{"compound": "tetragonal GaIn2 (111)", "space_group": "I4/mcm", "method": "r2SCAN+rVV10", "remark": "perhaps lowered by a distortion", "surface energy γ [J/m²]": 0.55}
{"compound": "orthorhombic Fe14TiSi (110)", "space_group": "Cmmm", "method": "r2SCAN", "surface energy γ [J/m²]": 2.49}
{"compound": "Tl2SnTe5", "space_group": "I4/mcm", "method": "r2SCAN+rVV10", "heat of formation [eV/atom]": -0.24}
{"compound": "marcasite LiO2", "space_group": "Pnnm", "method": "r2SCAN", "calculated electronic band gap [eV]": 0.39}
{"compound": "rhombohedral Ni3Co4", "space_group": "R3", "method": "r2SCAN+rVV10", "shear modulus G [GPa]": 103, "Young's modulus E [GPa]": 268}
{"compound": "orthorhombic Bi2Au2Ca3 (151)", "space_group": "Cmmm", "method": "PBEsol", "surface energy γ [J/m²]": 0.68}
{"compound": "tetragonal In2MgPm", "space_group": "P4/mmm", "method": "r2SCAN+rVV10, with independent particles", "film k at 193 nm": 2.28, "film RI at 193 nm": 0.79, "absorber thickness for OD = 3 at λ = 193 nm [nm]": 50}
{"compound": "monoclinic Sr2CoB2O6", "space_group": "C2/m", "method": "harmonic phonons (r2SCAN+U, with PBEsol+U's Born charges)", "lowest optical phonon frequency at Γ from r2SCAN+U (negative if imaginary) [cm^-1]": 111, "highest zone-centre mode frequency from r²SCAN+U, neglecting LO–TO splitting [cm^-1]": 1257, "r2SCAN+U frequency of the lowest cell-doubling zone-boundary phonon (imaginary modes listed as negative) [cm^-1]": 68, "largest imaginary phonon frequency (r2SCAN+U, reported as negative, 0 if none) [cm^-1]": 0, "maximum phonon frequency ω_max calculated with r²SCAN+U [cm^-1]": 1372, "average phonon frequency (r2SCAN+U) [cm^-1]": 460}
{"compound": "rhombohedral AlAg3", "space_group": "R3", "method": "r2SCAN", "minimum over directions of the r2SCAN phonon-limited resistivity ρ at 300 K [μΩ-cm]": 15.81}
{"compound": "orthorhombic CdMg2TeSe2", "space_group": "Cmc21", "method": "Boltzmann equation in r2SCAN+rVV10", "off-diagonal fraction κOD/κL at 300 K (BTE, r2SCAN) [%]": 2.00, "ratio of maximum to minimum directional lattice thermal conductivity at 300 K from the Boltzmann transport equation with the r2SCAN functional": 1.29, "lattice thermal conductivity along the least conductive direction at 300 K (BTE, r2SCAN) [W/mK]": 3.89, "mean fractional phonon linewidth at T = 300 K from r²SCAN Boltzmann transport calculations [%]": 1.20, "direction-averaged lattice contribution to the thermal conductivity at 300 K from Boltzmann transport theory at the r2SCAN level [W/mK]": 4.40}
{"compound": "monoclinic ordered ZnSiAs0.5P1.5", "space_group": "C2", "method": "strained cells' levels (r2SCAN, without spin-orbit coupling)", "electron deformation potential [eV]": 1.9}
{"compound": "tetragonal BeZn2MgO4", "space_group": "I-42m", "method": "a fit to the RPA's screening (on r2SCAN's bands)", "range-separation parameter [Å⁻¹]": 1.43}
{"compound": "tetragonal BiZrSc", "space_group": "I4/mmm", "method": "r2SCAN+rVV10", "V/N [Å^3/atom]": 24.0}
{"compound": "monoclinic Cd3Ni3As4O16", "space_group": "P21/c", "method": "r2SCAN+U", "net magnetic moment μ [μB/atom]": 0.00}
{"compound": "orthorhombic GaYN2", "space_group": "Pmc21", "method": "G0W0 from r2SCAN, before the exciton", "calculated G₀W₀ quasiparticle gap (excitonic effects neglected) [eV]": 2.31}
{"compound": "tetragonal Ga4GeAs2Se", "space_group": "I-42m", "method": "r2SCAN's bands fitted to HSE06's (with spin-orbit coupling)", "band gap used in the calculation (HSE06 with spin-orbit coupling) [eV]": 1.29}
{"compound": "AlSiP", "space_group": "P3m1", "system": "temperature: 600, bands: hse06, carriers: electrons, doping: 19", "method": "AMSET without the carriers' screening of phonons (r2SCAN's bands fitted to HSE06's, with spin-orbit coupling)", "AMSET electron drift mobility at T = 600 K [cm²/Vs]": 170, "electron mobility μe at 600 K along the second-highest-mobility axis (AMSET) [cm²/Vs]": 165, "relative contribution of polar optical phonons to electron scattering in the pure crystal at 600 K [%]": 80, "electron POP scattering rate at 600 K (undoped crystal) [per ps]": 22.2, "AMSET-calculated mobility at 600 K for an electron concentration of 10¹⁹ cm⁻³ [cm²/Vs]": 89, "electrical conductivity σ calculated with AMSET for 10¹⁹ cm⁻³ electron doping at 600 K [S/cm]": 143}
{"compound": "monoclinic VNiO4", "space_group": "C2/m", "method": "r2SCAN", "remark": "the magnetic order is undecided", "net magnetic moment μ [μB/atom]": 0.17}
{"compound": "Fe5Pd7", "space_group": "P4/mmm", "system": "(001) surface", "method": "r2SCAN", "surface energy γ [J/m²]": 1.72}
{"compound": "tetragonal ZnThAsN", "space_group": "P4/nmm", "method": "HSE06", "electron complexity factor (HSE06)": 1.3, "HSE06 electron effective mass along the lightest direction [m_0]": 0.19, "effective mass m* of electrons along the axis of largest mass from the HSE06 hybrid functional [m_0]": 0.82, "minimum vertical separation between the two lowest conduction bands near the CBM (HSE06) [eV]": 0.36, "assured electron complexity factor (HSE06)": 1.3, "assured conduction-band density of states effective mass at the HSE06 level [m_0]": 0.29}
{"compound": "chalcopyrite CdSnAs2", "space_group": "I-42d", "method": "Boltzmann equation in r2SCAN+rVV10", "off-diagonal fraction κOD/κL at 300 K (BTE, r2SCAN) [%]": 1.57, "mean relative phonon linewidth at 300 K (dispersion-corrected r2SCAN) [%]": 1.3}
{"compound": "monoclinic IrDy6Se5 (131)", "space_group": "C2/m", "method": "r2SCAN", "vacuum work function [eV]": 3.02}
{"compound": "orthorhombic Ga3Rh2Sr (110)", "space_group": "Cmcm", "method": "r2SCAN", "vacuum work function [eV]": 3.49}
{"compound": "L12 PtFe3 (111)", "space_group": "Pm-3m", "method": "r2SCAN", "vacuum work function [eV]": 4.87}